Computed values

DD-r2SCAN run on monoclinic HfO2 (space group P21/c), Ir on Hf's site, net spin 0 μB at charge -1 and 1 μB at charge -2 (remark: one charge is never the lowest (negative U)) finished: double acceptor level (1-/2-) above Ev = 5.09 eV, double acceptor level (1-/2-) below Ec = 1.49 eV
RPBE run on Σ61 (11 1 0)[001] symmetric tilt grain boundary in bcc Mo (remark: not checked against measurements; may depend on the cell's size) finished: W_sep = 4.84 J/m²